DFT results

Fe4ZrSi3 (P4/mmm) by PBEsol => computed energy band gap 0.0 eV
Mg2CdHgS2Se2 (Pmm2), +3% biaxial strain in the (010) plane by r2SCAN+D3(BJ) (remark: without LO-TO splitting) => highest Γ-point phonon frequency 315 1/cm
TiNbCu3Al (Amm2), on the lattice of TiNbRu3Al by r2SCAN => ⟨dNN⟩ 2.584 angstrom, avg. 1NN shell distance (Cu site) 2.822 angstrom
ZnNbPt2 (P4/mmm) by PBEsol (remark: doubtful) => mean Fermi velocity ⟨vF⟩ 6.146 10⁵ m/s
NaBC (No. 194) by TM => optical transition energy (median) 3.192 eV
ZnSiO₃ (zinc metasilicate) (No. 38) by rigid-ion Morse (force field) => Hill shear modulus 55.50 GPa, Young's modulus E in the Hill approximation 143.6 GPa, Voigt-Reuss-Hill Poisson ratio ν_VRH 0.294, longitudinal acoustic velocity (polycrystalline average) 7.155 km/s, vt (polycrystal) 3.867 km/s, Debye temperature (elastic) 551.3 K
Al₂B₃N₅ (No. 44), -1% biaxial strain in the (001) plane by PBEsol => volume per atom 7 Å³ per atom
TaLaCa₂O₆ (No. 12) by DSH => computed energy band gap 6.2 eV
Ge₆Se₂Te₃S (No. 5) by PBEsol => lowest optical-branch frequency at the BZ center (negative for an imaginary mode) -42.05 1/cm
KC (P-62m) by HSE06+BSE => ground-state direct-exciton binding energy 1.618 eV, index of refraction n at a wavelength of 589 nm accounting for electron-hole attraction 1.792
TaAlPb₂O₆ (No. 25) by HSE06 => computed min. direct gap 2.510 eV
PbSe (lead(II) selenide) (No. 11), at 1.5 GPa by r2SCAN => lowest optical-branch frequency at the BZ center (negative for an imaginary mode) 29.02 1/cm